Calculated properties

When Hf0.5Zr0.5O2:Y (12.5 cat%) in the monoclinic P21/c phase with compensating V_O on 3.12% of sites (coherent with the (001) plane of the polar phase at 0% biaxial strain, in its own most stable orientation, one SQS supercell (Hf14Zr14Y4O62)) is calculated with r2SCAN+rVV10, the mass density is 7.583 g/cm3 and the effective polar phonon frequency ω_eff is 341 cm⁻¹.
We ran rev-vdW-DF2 on solid Hf(C8H8F3)2Cl2 (C8H8F3 has SMILES FC(F)(F)CC[c-]1cccc1) (molecular crystal, space group C2/c, 2 formula units per primitive cell, hypothetical packing copied from the Zr analogue) and found that its density is 2.177 g/cm3 and its length of the crystallographic unique axis is 6.589 angstrom.
When HfO2:Sc (12.5 cat%) in the monoclinic P21/c phase with compensating V_O on 3.12% of sites (coherent with the (001) plane of the polar phase at +2% biaxial strain, in its own most stable orientation, one SQS supercell (Hf28Sc4O62)) is calculated with r2SCAN+rVV10, the mass density is 9.311 g/cm3 and the effective polar phonon frequency ω_eff is 347 cm⁻¹.
We ran r2SCAN+rVV10 on polar o-ZrO2 (Pca2_1) with a cation sublattice that is 12.5% Mo and 6.25% vacant, the vacancies compensating the Mo (relaxed lattice parameters and positions (zero stress), one Zr26Mo4O64 SQS, no configurational averaging) and found that its mass density is 5.766 g/cm3 and its effective polar phonon frequency ω_eff is 275 cm⁻¹.